Calculated properties

Bi3SbSe2Te4 (Cm) by PET-MAD-S 1.6 (machine-learned potential) (remark: without LO-TO splitting) => highest Γ-point phonon frequency 172 cm^-1
BaCa2F6 (P-3m1) by GGA-PBEsol (remark: without LO-TO splitting) => highest Γ-point phonon frequency 391 cm^-1